Computed values

Calculations on the reaction Y-O + NH3 → Y-NH2 + H-O of one molecule with one Y-O bond in glassy Y2O3 (at the bond site of the lowest-energy saddle point identified) with r2SCAN on r2SCAN+rVV10 geometries (remark: barely checked against measurements; a learned potential made the glass; probably about 0.2 eV too low, to judge by coupled cluster on molecules; the search is unsure in glasses with a metal; the attacked bond doesn't fully break) yield an activation energy Ea from the lowest-energy pre-reaction state at the bond of 0.10 eV. Calculations on a gain peak (mostly the O-H stretch of hydrogen-bonded OH bonded to two Hf; the lower in wavenumber of 2 such) in the infrared difference spectrum (after less before, reacting groups only, field normal to the surface, 20 cm-1 line width) of the step O-H* + O-HfCl3* → (O)2HfCl2* + HCl (earlier: HfCl4 binds at O-H and loses Cl as HCl; one surface proton had also moved) on hydroxylated monoclinic HfO2(001) (bridging OH density 7.6 nm⁻²) (in-plane cell area of 1.1 nm²) with r2SCAN+rVV10 (remark: such values missed their lab check in r2SCAN+rVV10; the product may have lower forms) yield a harmonic vibrational frequency of 3027 cm^-1. With LAK with a full core hole on r2SCAN geometries, we obtain for an O atom (of a hydroxyl; neighbours In at 2.11 Å (which has 5 O), In at 2.28 Å (6 O); H at 0.994 Å; 0.99 Å from the defect) at interstitial H (charge +1; as a hydroxyl; nearest metals Zn at 2.5 Å, In at 2.6 Å, In at 2.6 Å, Zn at 2.7 Å and In at 2.8 Å) in a-In-Zn-O (cation ratio In:Zn = 2:1) (remark: such values missed their lab check; a learned potential made the glass) a shift in the O K-edge absorption threshold with respect to the same atom without the defect of 2.09 eV and an O K-edge XAS centroid shift vs. the same atom in the defect-free structure of 1.08 eV. With optB88-vdW//rev-vdW-DF2, we obtain for dissociation of adsorbed O2 into 2 adsorbed O on Rh(211) precovered with 1.7 hexafluoroacetylacetonate per nm² (1.78 nm² cell, hfac: hexafluoroacetylacetonate) (remark: not checked against measurements; the layer has a lower arrangement that the search missed; the search may have missed a lower arrangement of the layer) a ΔE_rxn (species adsorbed separately) of -2.60 eV.